{"formula": "SiO2 glass", "case": "reaction Si-O + HBr → Si-Br + H-O of one molecule with one Si-O bond, at one 1.63 Å bond picked for a low transition state, with the attacked Si bonded to 4 O, and the leaving O to 2 Si at an angle of 122° to the bond", "xc": "rev-vdW-DF2 on r2SCAN+rVV10 geometries", "remark": "the same calculation in r2SCAN+rVV10 missed its lab check on reaction energies; a learned potential made the glass", "overall reaction energy from the free gas molecule and guest-free glass to the product (negative if downhill) [eV]": 0.43}
{"formula": "monoclinic indium gallium zinc oxide", "sg": "P2/m", "case": "N(O)–F(O), with its cations ordered, in its lowest form at each charge", "xc": "DFT (r2SCAN)", "remark": "the pair may not be bound; the supercell may bias an open shell's anisotropy; not checked against measurements", "strain derivative of the defect formation energy, dE_f/dε, for biaxial tension in the (001) plane, q = +3, EF at the VBM [meV/%]": 85, "strain derivative of the defect formation energy under uniaxial tension along [100], charge state +3, Fermi level at the VBM [meV/%]": -1}